Calculated properties

PET-OMat-S (machine-learned potential) predicts that FeTi₂S₃Se (space group Cm) has a shear modulus (Hill average) of 63.92 GPa and a Young's modulus (Hill average) of 142.0 GPa.
PBE gives hexagonal CdTe (started as wurtzite) a shear modulus (Hill average) of 12.99 GPa, a Young's modulus (Hill average) of 34.69 GPa, an elastic constant C11 of 53.37 GPa, an elastic constant C12 of 28.33 GPa and an elastic constant C13 of 22.38 GPa. In the lab, CdTe (F-43m) shows a shear modulus of 14.2 GPa. In the lab, CdTe (cubic, F-43m) shows a Young's modulus of 36.52 GPa.